According to GW (G0W0 from HSE06), CdCsAs (P4/nmm) has a calculated band-gap energy of 1.0 eV.
According to r2SCAN meta-GGA, CdSiBi2 (I-42d) (-2% uniaxial strain along [100]) has a V/N of 33 Å³ per atom.
At the PET-OMat-S (machine-learned potential) level, Pd3Mo (P6_3/mmc) shows a ΔE_f of 0.0 eV/atom.
According to r2SCAN meta-GGA, ordered ZnSn0.5Si0.5O3 (R3) (+3.6% biaxial strain in the (11-20) plane) has a calculated band-gap energy of 2.3 eV.
According to DFT (PBEsol), Y2CaSbN (P4/mmm) has a compression modulus of 84 GPa.
According to DFT (PBEsol), SnCsCl3 (Pnma) has an ε_∞ (isotropic average) of 3.789 and a mean long-wavelength refractive index of 1.947.
Experiment gives unstrained BAs (F-43m) a density of 5.22 g/cm³. According to r2SCAN meta-GGA, wurtzite BAs (P63mc) (-1.5% uniaxial strain along [0001]) has a length of lattice vector a of 3.371 angstrom, a unit-cell edge length c of 5.495 angstrom, a density ρ of 5.267 g/cm³, an average nearest-neighbour interatomic distance of 2.063 angstrom, a shortest As–X distance (X in the first shell) of 2.063 angstrom and a distance from arsenic to the furthest atom in its first coordination sphere of 2.063 angstrom.
At the r2SCAN meta-GGA level, MoB3 (R-3m) (+0.8% biaxial strain in the (0001) plane) shows a V/N of 9 Å³ per atom.
At the r2SCAN+SOC level, CdBeZn2S4 (R3m) shows a calculated smallest direct gap of 2.290 eV.
According to MACE-MPA-0 (machine-learned potential), CuZr2As4 (P-4m2) has an elastic modulus C44 of 67.03 GPa, a Poisson's ratio (Hill) of 0.289, a polycrystalline P-wave velocity of 5.306 km/s, a transverse sound velocity v_t of the polycrystalline aggregate of 2.890 km/s and a Θ_D (elastic) of 363.3 K.
According to SevenNet-0 (machine-learned potential), Cu4NiRh2 (I4/mmm) (remark: doubtful: it relaxed to a cell whose proportions differ from the given one's by over 8%) has a ΔE_f of 0.2 eV/atom.
According to HSE06 hybrid DFT, Ca2Au2Ag2SiGe3 (C2) has an electronic DOS in a window of about ±0.4 eV centered on the Fermi energy of 0.254 states/eV per atom and a formation energy referenced to the I-4m2 phases of CaAuAgGe2 and CaAuAgSi2 of -0.202 meV/atom.